Simulation summary

Task: estimate the PBEsol (partly with r2SCAN force constants) + T-matrix result for Pd on Ga's site in beta-Ga2O3 [C2/m] (octahedral Ga site, charge +1) (remark: not checked against measurements; the defect's scattering is probably a little low; a charged defect's resonance can depend on the cell's size).
Answer: lowest resonant phonon-scattering frequency, sharp or broad, from the scattering phase shifts 4.8 THz

Task: estimate the r2SCAN+rVV10 result for the band of the bend of CH bonded to two C and Ru (mixed with the C-C stretch of CH bonded to two C and Ru; the 4th highest in wavenumber of 5 such; 2 modes per cell) at the reacting site before the step O-Ru(C5H5)* + H2O + H2O → O-Ru(OH)* + CpH + H2O (earlier: RuCp2 binds at O-H and loses Cp as CpH) on α-cristobalite SiO2(101) with 4.9 single silanols per nm² (1.6 nm² cell) (remark: such values missed their lab check in r2SCAN+rVV10).
Answer: lowest harmonic normal-mode frequency within the band 989 cm^-1 and maximum harmonic wavenumber among the band's modes 1011 cm^-1

Q: What does harmonic transition-state theory on optB88-vdW//rev-vdW-DF2 give for Mo(NH)I₃* → Mo(HI)NI₂* on the Mo/N-terminated β-Mo₂N(001) surface (remark: the same calculation in rev-vdW-DF2 missed its lab check on barriers; only an estimate, as no saddle converged)?
A: The log10 k_r (s⁻¹) for the reverse reaction at 300 °C is 8.7.

Task: estimate the transition-state theory on r2SCAN+rVV10 result for Au_1 on bare monoclinic HfO₂(1̄11) (remark: this method missed its lab check on barriers).
Answer: hopping rate per path in the second easiest direction at 25 °C 2300 s⁻¹, hopping rate per path in the second easiest direction at 100 °C 160000 s⁻¹, hopping rate per path in the second easiest direction at 250 °C 1.9e+07 s⁻¹ and hopping rate per path in the second easiest direction at 400 °C 2.8e+08 s⁻¹

Task: estimate the harmonic transition-state theory on r2SCAN+rVV10//rev-vdW-DF2 result for the reaction Hf(CH2)(CH3)Cp2* → Hf(CH3)Cp2* + CH2* on Hf/N-terminated HfN(100) (remark: the same calculation in rev-vdW-DF2 missed its lab check on barriers).
Answer: log10 k_f(200 °C) in s⁻¹ 0.7, log10 k_f(300 °C) in s⁻¹ 2.6, log10 k_f(400 °C) in s⁻¹ 3.9 and log₁₀(k_−1/s⁻¹), reverse step, per site with θ = 1 for each reacting adsorbate, T = 300 °C 4.5

Task: estimate the r2SCAN on HSE06 geometries result for the Mg-F pair (MgAl–FO) in alpha-aluminum oxide (charge -1, spin 1/2, about C1 symmetry, nucleus: Mg with 1 F at 1.94 Å and 5 O at 1.95 to 2.16 Å, part of the defect, 3.49 Å from the atom with the most spin) (remark: this charge is never the stable one; the isotropic part lacks core polarization).
Answer: isotropic HFCC of magnesium-25 -10.1 MHz and ²⁵Mg axial hyperfine parameter b (A∥ = a + 2b) -0.81 MHz

Task: estimate the LAK on r2SCAN geometries result for an O atom (neighbours Ga at 1.84 Å (which has 3 O), Ga at 1.88 Å (4 O), Zn at 2.01 Å (3 O); 2.56 Å from the defect) at an O vacancy holding one H (charge 0; as H on metal; the missing O was bonded to 2 Ga and 2 Zn; nearest metals Zn at 1.8 Å, Ga at 2.1 Å, Zn at 2.6 Å, Ga at 2.8 Å and Zn at 3.1 Å) in gallium zinc oxide (amorphous, 1 Ga per 1 Zn) (remark: not checked against measurements; a learned potential made the glass; it may ionize in a larger cell; this form is never the stable one in HSE06).
Answer: isotropic component of the ¹⁷O hyperfine tensor -75.7 MHz, ¹⁷O hyperfine coupling A_xx (smallest-magnitude principal value) -66.7 MHz, intermediate-magnitude principal value of the ¹⁷O hyperfine tensor -66.8 MHz and largest-magnitude principal value of the ¹⁷O hyperfine tensor -93.6 MHz

Task: estimate the LAK on r2SCAN geometries result for an O atom (bonded to 1 In and 3 Zn; 3.74 Å from the defect) at an O vacancy (charge 0; the missing O was bonded to 1 In, 1 Ga and 1 Zn; nearest metals Ga at 1.7 Å, Zn at 1.9 Å, In at 2.4 Å, Zn at 3.0 Å and Zn at 3.5 Å) in amorphous In-Ga-Zn oxide (In:Ga:Zn = 4:2:3) (remark: such values missed their lab check; a learned potential made the glass; the sign means little, as η is near 1).
Answer: ¹⁷O QCC (C_Q) -2.05 MHz

Q: What does r2SCAN+rVV10//rev-vdW-DF2 give for the reaction SiN(CH3)2* → N(CH3)2* + Si* on Ru/Si-terminated CsCl-type RuSi(110) precovered with 6.2 C per nm² (0.97 nm² cell) (remark: not checked against measurements; the surface itself rearranges; the layer rearranges into a higher form than its reference, and a lower one may exist; an adsorbed state may be short-lived; may include a further rebuilding of the surface)?
A: The reaction energy for separately adsorbed reactants and products is -0.39 eV.

Q: What does PBEsol on HSE06 geometries give for the Mg-Cd pair (MgGa–CdGa) in zinc-blende gallium(III) phosphide [F4̄3m, no. 216] (charge -1, spin 1/2, about Cs symmetry, nucleus: P with 2 Ga at 2.30 to 2.31 Å, 1 Mg at 2.49 Å and 1 Cd at 2.52 Å, with the most spin)?
A: The integrated spin magnetization in the atom's Voronoi volume is 0.213 electrons.

Task: estimate the HSE result for Cr substituting for Sn (CrSn) in tetragonal rutile stannic oxide (charge -1, spin 3/2, about D2h symmetry, nucleus: Sn with 6 O at 2.03 to 2.09 Å, 3.68 Å from the atom with the most spin, mean of 4 alike) (remark: the isotropic part lacks core polarization).
Answer: isotropic ¹¹⁹Sn hyperfine coupling constant A_iso -23.7 MHz and A_dip(¹¹⁹Sn) (A∥ = A_iso + 2A_dip) -0.93 MHz

Q: What does r²SCAN give for the vacancy-N pair (VSc–NO) in cubic scandia (charge +4, C1 symmetry, atom: the defect's N, with 3 O and 1 Sc as neighbours)?
A: The Einstein wavenumber ν̃_E in the stiffest direction with the remaining atoms held fixed is 1280 cm^-1, the Einstein wavenumber along the intermediate principal axis (all other atoms fixed) is 1149 cm^-1 and the Einstein wavenumber along the softest principal axis (all other atoms fixed) is 678 cm^-1.

Task: estimate the r2SCAN+rVV10 result for Al₀.₇₅Sc₀.₂₅N (wurtzite), Zr content 6.25% of cation sites, compensating cation vacancies 2.08% of cation sites ((0001) film, -3% biaxial strain, Al₃₂Sc₁₂Zr₃N₄₈ SQS cell, homogeneous polarization switching via the h-BN-like structure).
Answer: transition-state volume per cation 20.62 Å3, c/a ratio at the saddle point 1.484 and calculated band gap E_g (at the transition state) 2.1 eV

Task: estimate the r2SCAN+rVV10 result for the etch step (*Ge)2GeCl2 + Br(g) → (*Ge)GeBrCl2 + *Ge• (Br• breaking the Ge-Ge back bond; once the site has reacted with 1 Cl2) on (2×1)-reconstructed Ge(100) carrying one Cl on every dimer atom (surface area of 1.28 nm² per cell) (remark: includes the strain of a crowded layer; its electronic state is in doubt).
Answer: r(Ge-Br) at the TS, bond formed 3.11 Å, Ge–Ge distance at the saddle point, bond broken by the reaction 2.59 Å and minimum possible magnitude of the TS imaginary frequency 47 cm^-1

Q: What does r²SCAN give for H at an interstitial site in amorphous In-Ga-Zn oxide (In:Ga:Zn = 1:1:4 at. ratio) (model 5 (156 atoms/cell)) (remark: a learned potential made the glass; the activation energy is too high, to judge by measurements)?
A: The long-range diffusion barrier relative to the most stable site, q = +1 is 1.22 eV.

Q: What does r2SCAN ΔSCF give for an O atom (neighbours Zn at 1.86 Å (which has 4 O), Zn at 1.90 Å (4 O), In at 2.09 Å (6 O); 2.34 Å from the defect) at interstitial H (charge -1; as H on metal; nearest metals In at 1.9 Å, In at 2.0 Å, Zn at 2.5 Å, Zn at 2.8 Å and In at 3.0 Å) in indium zinc oxide (amorphous, 2 In per 1 Zn) (remark: not checked against measurements; a learned potential made the glass; usually not the lowest form at this charge; without the cell's charged background, about 0.2 eV higher per unit of positive charge)?
A: The O 1s core-level binding energy shift relative to the O average in the defect-free film is -0.60 eV.